Computed values

Q: What does DFT-r2SCAN give for an additional iron atom in the amorphous SiO<sub>2</sub> matrix (E<sub>F</sub> = (E<sub>VBM</sub> + E<sub>CBM</sub>)/2) (remark: not checked against measurements; a learned potential made the glass)?
A: The thermodynamically stable charge state is 1 e.

Q: What does DD-PBE0 on r2SCAN geometries give for an extra gallium atom in amorphous SiOₓ where x = 1.5 (E<sub>F</sub> = (E<sub>VBM</sub> + E<sub>CBM</sub>)/2) (remark: not checked against measurements; the glass is a bond-switching model)?
A: The thermodynamically stable charge state is 1 e.

Q: What does DD-PBE0 on r2SCAN geometries give for an extra Zn atom in silicon-rich hydrogenated amorphous silicon nitride (SiN:H) with 13% H (Fermi level at mid-gap) (remark: not checked against measurements; the glass is a bond-switching model; no lower charge was tried)?
A: The thermodynamically stable charge state is 0.00 e.

Task: estimate the HSE06 on r2SCAN geometries result for N dopant on the C sublattice at the Si core of the 90° Shockley partial on the basal plane in carborundum [P6<sub>3</sub>mc] (4H polytype, Burgers vector 1/3⟨1-100⟩, line along ⟨11-20⟩, glide plane (0001), core structure: glide set, with the double-period reconstruction, one defect per 12.3 Å of line) (remark: not checked against measurements).
Answer: most stable charge state at the dislocation core with the Fermi level at mid-gap 1 e, thermodynamically stable defect charge state in bulk, midgap Fermi level 1 e and ε(+1/-1) − E<sub>VBM</sub>,bulk at the core 2.85 eV

Task: estimate the PBEsol on r2SCAN geometries result for an extra Al atom in amorphous InGaZnO4 (Fermi level at mid-gap) (remark: not checked against measurements; a learned potential made the glass).
Answer: thermodynamically stable charge state 3 e

Task: estimate the PBEsol on r2SCAN geometries result for an added gallium atom in sp²-hybridized amorphous BN (E<sub>F</sub> = (E<sub>VBM</sub> + E<sub>CBM</sub>)/2) (remark: not checked against measurements; the glass is a bond-switching model; this method may prefer other sites).
Answer: thermodynamically stable charge state 1 e

Task: estimate the DD-PBE0 on r2SCAN geometries result for an additional molybdenum atom in the amorphous TiO<sub>2</sub> matrix (E<sub>F</sub> = (E<sub>VBM</sub> + E<sub>CBM</sub>)/2) (remark: not checked against measurements; a learned potential made the glass).
Answer: thermodynamically stable charge state 6 e

Q: What does r2SCAN+rVV10 on r2SCAN geometries give for Rh_i in a-SiN:H ([H] = 20 at.%) (E<sub>F</sub> = (E<sub>VBM</sub> + E<sub>CBM</sub>)/2) (remark: not checked against measurements; the glass is a bond-switching model; no lower charge was tried)?
A: The thermodynamically stable charge state is -1 e.

Task: estimate the DFT-r2SCAN result for an excess Al atom in a SiC:H dielectric with 42% H (E<sub>F</sub> = (E<sub>VBM</sub> + E<sub>CBM</sub>)/2) (remark: not checked against measurements; the glass is a bond-switching model; no lower charge was tried).
Answer: thermodynamically stable charge state 0.00 e

Q: What does DD-PBE0 on r2SCAN geometries give for an additional ruthenium atom in the amorphous Ta<sub>3</sub>N<sub>5</sub> matrix (E<sub>F</sub> = (E<sub>VBM</sub> + E<sub>CBM</sub>)/2) (remark: not checked against measurements; a learned potential made the glass)?
A: The thermodynamically stable charge state is 2 e.

Q: What does r2SCAN+rVV10 on r2SCAN geometries give for an extra Ba atom in organosilicate glass (SiCOH), CH<sub>2</sub> bridge fraction 25% (E<sub>F</sub> = (E<sub>VBM</sub> + E<sub>CBM</sub>)/2) (remark: not checked against measurements; the glass is a bond-switching model)?
A: The thermodynamically stable charge state is 2 e.

Q: What does DD-PBE0 on r2SCAN geometries give for an interstitial Cs impurity in hydrogenated silicon carbonitride dielectric (amorphous SiCN:H, [H] = 39 at.%) (E<sub>F</sub> = (E<sub>VBM</sub> + E<sub>CBM</sub>)/2) (remark: not checked against measurements; the glass is a bond-switching model)?
A: The thermodynamically stable charge state is 1 e.

Task: estimate the PBEsol on r2SCAN geometries result for an interstitial Y impurity in hydrogenated silicon carbonitride dielectric (amorphous SiCN:H, [H] = 39 at.%) (E<sub>F</sub> = (E<sub>VBM</sub> + E<sub>CBM</sub>)/2) (remark: not checked against measurements; the glass is a bond-switching model).
Answer: thermodynamically stable charge state 1 e

Q: What does PBEsol on r2SCAN geometries give for an additional sodium atom in the amorphous SiO<sub>2</sub> matrix (E<sub>F</sub> = (E<sub>VBM</sub> + E<sub>CBM</sub>)/2) (remark: not checked against measurements; a learned potential made the glass)?
A: The thermodynamically stable charge state is 1 e.

Q: What does HSE06 on r2SCAN geometries give for an additional ruthenium atom in the amorphous ZrO<sub>2</sub> matrix (E<sub>F</sub> = (E<sub>VBM</sub> + E<sub>CBM</sub>)/2) (remark: not checked against measurements; a learned potential made the glass)?
A: The thermodynamically stable charge state is 2 e.

Q: What does HSE06 on r2SCAN geometries give for interstitial potassium atom at a 30° Shockley partial dislocation in elemental silicon [Fd-3m] (Burgers vector 1/6⟨112⟩, line along ⟨110⟩, glide plane (111), core structure: glide set, with its core atoms paired along the line, one defect per 15.4 Å of line) (remark: not checked against measurements)?
A: The most stable charge state at the dislocation core with the Fermi level at mid-gap is 1 e, the thermodynamically stable defect charge state in bulk, midgap Fermi level is 1 e and the charge transition level ε(+1/-1) in the bulk, relative to the VBM is 0.87 eV.

Task: estimate the r2SCAN+rVV10 on r2SCAN geometries result for Sb_i in a-SiN:H ([H] = 20 at.%) (E<sub>F</sub> = (E<sub>VBM</sub> + E<sub>CBM</sub>)/2) (remark: not checked against measurements; the glass is a bond-switching model; no lower charge was tried; the guest binds to a flaw of the glass in some cells).
Answer: thermodynamically stable charge state -1 e

Q: What does r2SCAN+rVV10 on r2SCAN geometries give for an additional lanthanum atom in the amorphous TiO<sub>2</sub> matrix (E<sub>F</sub> = (E<sub>VBM</sub> + E<sub>CBM</sub>)/2) (remark: not checked against measurements; a learned potential made the glass)?
A: The thermodynamically stable charge state is 3 e.

Task: estimate the r2SCAN+rVV10 on r2SCAN geometries result for an added gallium atom in borosilicate glass with B:Si = 4:15 (E<sub>F</sub> = (E<sub>VBM</sub> + E<sub>CBM</sub>)/2) (remark: not checked against measurements; the glass is a bond-switching model).
Answer: thermodynamically stable charge state 1 e

Q: What does HSE06 on r2SCAN geometries give for Ga on P's site at the perfect screw dislocation in InP [F-43m] (Burgers vector 1/2⟨110⟩, line along ⟨110⟩, core structure: glide set, reconstructed with a double period, one defect per 16.7 Å of line) (remark: not checked against measurements)?
A: The most stable charge state at the dislocation core with the Fermi level at mid-gap is 0.00 e, the thermodynamically stable defect charge state in bulk, midgap Fermi level is 0.00 e, the ε(0/-1) − E<sub>VBM</sub>,bulk at the core is 1.16 eV, the charge transition level ε(+1/0) in the bulk, relative to the VBM is 0.52 eV, the charge transition level ε(0/-1) in the bulk, relative to the VBM is 0.77 eV and the charge transition level ε(-1/-2) in the bulk, relative to the VBM is 1.09 eV.

Q: What does r2SCAN+rVV10 on r2SCAN geometries give for an additional copper atom in the amorphous TiO<sub>2</sub> matrix (E<sub>F</sub> = (E<sub>VBM</sub> + E<sub>CBM</sub>)/2) (remark: not checked against measurements; a learned potential made the glass)?
A: The thermodynamically stable charge state is 2 e.

Q: What does r2SCAN+rVV10 on r2SCAN geometries give for an extra Al atom in organosilicate glass (SiCOH) with two methyl groups to three Si (Fermi level at mid-gap) (remark: not checked against measurements; the glass is a bond-switching model)?
A: The thermodynamically stable charge state is 1 e.

Task: estimate the DFT-r2SCAN result for an additional indium atom in an amorphous Si-rich SiN:H matrix with 13 atomic percent hydrogen (E<sub>F</sub> = (E<sub>VBM</sub> + E<sub>CBM</sub>)/2) (remark: not checked against measurements; the glass is a bond-switching model).
Answer: thermodynamically stable charge state 1 e

Q: What does HSE06 on r2SCAN geometries give for an additional La atom in phosphosilicate glass (PSG) containing one P atom for every eight Si atoms (E<sub>F</sub> = (E<sub>VBM</sub> + E<sub>CBM</sub>)/2) (remark: not checked against measurements; the glass is a bond-switching model)?
A: The thermodynamically stable charge state is 1 e.